DFT results

formula, symmetry, method, crystal density [g/cm3], decomposition energy ΔEd (compound minus competing phases) [meV per atom], cohesion energy [eV per atom], Fermi-level density of states [per eV per atom]
Li2SnGe2, P4/mbm, r2SCAN meta-GGA, 5.05, 97, 2.99, 0.24